Compound	System	Theory	Remark	log10 of the attempt frequency for reaction from the adsorbed state in s⁻¹ at 250 °C	lg(k/s⁻¹) for the reaction starting from the adsorbed state, 250 °C
bare Ru(0001) surface	reaction Hf(NEtMe)4 → C12H31HfN4* + H* (by C-H scission; Hf(NEtMe)4 = tetrakis(ethylmethylamido)hafnium) at a full inhibitor layer of acetylacetone (enol) (bound by Hacac → C5H7O2* + ½ H2; 2.5 per nm²), less one molecule per cell,, supercell area 1.57 nm², p_gas = 10 Pa	transition-state theory on r2SCAN+rVV10	not checked against measurements; with estimated vibrations	9.7	4.0
a-SiO2 with a surface OH coverage of 4.1 per nm²	reaction O-H* + Ru(chd)(CO)3 → O-Ru(CO)3(chd·H)* (Ru(chd)(CO)3 = tricarbonyl(1,3-cyclohexadiene)ruthenium) at a full inhibitor layer of acetic acid (bound by AcOH + OH* → C2H3O2* + H2O; 3.4 per nm²), less one molecule per cell,, supercell area 1.45 nm², p_gas = 10 Pa	transition-state theory on r2SCAN+rVV10	not checked against measurements; an unconfirmed saddle; one patch of a glass that a learned potential made; the slab has a lower form; with estimated vibrations	12.5	-1.0